Simulation summary

| Compound | Space group | System | Method | Remark | Volume [Å³/atom] |
|---|---|---|---|---|---|
| weberite-type La3TaO7 | - | uniaxial strain ∥ [100]: +1% | r2SCAN+D3(BJ)+SOC | - | 14.9 |
| BaMgAu2V2O8 | P-3, no. 147 | - | r2SCAN+D3(BJ)-ATM | - | 13.6 |
| NaInPbO4 | I-4, no. 82 | - | DFT-r2SCAN | - | 18.9 |
| YScP | I4/mmm, no. 139 | - | BEEF-vdW | - | 20.8 |
| Ba3Be3AsP2H3 | R3 | - | MACE-MPA-0 (machine-learned potential) | - | 18.1 |
| B2Al2PAs3 | Cm, no. 8 | - | r2SCAN+D3(BJ) | - | 17.5 |
| CaRu2Ge2 | I4/mmm | - | MACE-MPA-0 (machine-learned potential) | - | 18.9 |
| Nb2Pd | P4/nmm, no. 129 | external pressure of 2 GPa | MS-B86bl | - | 16.7 |
| BaCo2Sb2 | Fmmm, no. 69 | - | DFT-r2SCAN | - | 23.0 |
| Mg5NiO6 | C2/m, no. 12 | - | DFT-HSE06 | - | 9.2 |
| AlBN2 | P-4m2, no. 115 | - | SCAN | - | 8.0 |
| GaAlNP | Pmc2_1, no. 26 | external pressure of 3 GPa | PET-MAD-S 1.6 (machine-learned potential) | - | 14.7 |
| B5N4P | I-4 | - | DFT-r2SCAN | - | 7.0 |
| InCl3 | R-3, no. 148 | external pressure of 3 GPa | DFT (LDA) | - | 22.2 |
| HfTaCS | P-6m2 | - | PET-MAD-S 1.6 (machine-learned potential) | - | 14.2 |
| ZnGa2STeSe2 | P1, no. 1 | - | PET-OMat-S (machine-learned potential) | - | 25.9 |
| ordered AlSb0.75As0.25 | R-3m, no. 166 | external pressure of 6 GPa | vdW-DF3-opt2 | - | 20.7 |
| Y2HfN3 | P-3m1, no. 164 | - | r2SCAN+SOC | - | 13.4 |
| HfTi2Te3H6 | Cm, no. 8 | - | PET-MAD-S 1.6 (machine-learned potential) | - | 13.1 |
| TiW6Ga | Amm2, no. 38 | - | PET-OMat-S (machine-learned potential) | - | 16.0 |
| Nb2Ni | I4/mcm | +0.8% biaxial strain in the (100) plane | MACE-MPA-0 (machine-learned potential) | - | 16.1 |
| LaSc5N6 | P-3m1, no. 164 | - | DFT-PBEsol | - | 12.1 |
| Ag2In2SeS3 | C2 | +0.5% biaxial strain in the (001) plane | DFT-HSE06 | - | 25.7 |
| MgTi2Rh3 | P4/mmm, no. 123 | - | HISS | - | 14.6 |
| Mo2Cr3Fe | R-3m | - | SCAN | - | 12.4 |
| ZnSiN2 | R3m, no. 160 | external pressure of 3 GPa | DFT-r2SCAN | - | 10.3 |
| Ta5Rh | P4/mmm | -1% biaxial strain in the (001) plane | PET-OMat-S (machine-learned potential) | - | 17.4 |
| HfCoZn | Cmcm, no. 63 | uniaxial strain ∥ [100]: -0.75% | SevenNet-l3i5 (machine-learned potential) | - | 15.1 |
| TaCoIrAl | Pmmm, no. 47 | - | MACE-MPA-0 (machine-learned potential) | - | 14.2 |
| MgMoNi2C | P4/mmm, no. 123 | - | DFT-PBEsol | - | 12.0 |
| Sc2Zr2FeRuCo2 | I4mm, no. 107 | - | DFT-PBEsol | - | 15.4 |
| CaMnF6 | R-3, no. 148 | +1.5% (0001) biaxial strain | r2SCAN+rVV10 | doubtful: it relaxed to a cell whose proportions differ from the given one's by over 8% | 13.3 |